First-principles data

- isolated slab with 4 metal-atom layers built from bulk P21/c ZrO$_{2}$ in the (110) orientation, bare: r²SCAN+rVV10 (remark: the same calculation in HSE06 missed its lab check; the k-mesh can miss a band edge) ionization energy (IE) from the bulk VBM to the mean vacuum level of the two faces 6.16 eV
- a free-standing (100) film of 6 cation layers cut from monoclinic (P21/c) HfO2, at +1.5% biaxial strain, bare: HSE06 on r²SCAN+rVV10 geometries (remark: not checked against measurements; the k-mesh can miss a band edge) energy from the valence band maximum to the vacuum level (average of both surfaces) 8.27 eV, mean of the top- and bottom-surface EAs 3.11 eV, computed bandgap energy (counting any surface states) 5.16 eV
- vacuum-separated Hf$_{0.5}$Zr$_{0.5}$O$_{2}$ (001) slab containing 6 cation planes and constructed from the non-centrosymmetric orthorhombic structure (space group Pca2_1), polar axis c, Hf and Zr in alternate planes, at -1.5% biaxial strain, bare, faces named by its polarization as cut: one-shot HSE06 on r²SCAN+rVV10 orbitals and geometries (remark: not checked against measurements; the film left that phase as it relaxed, and what it became depends on the search; the k-mesh can miss a band edge) ionisation energy of the positively polarised face 8.24 eV, E$_{vac}$ − E$_{VBM}$ at the negative polar surface 8.24 eV, electron affinity (positive polarization face) 2.82 eV, electron affinity (negative polarization face) 2.82 eV, computed bandgap energy (counting any surface states) 5.42 eV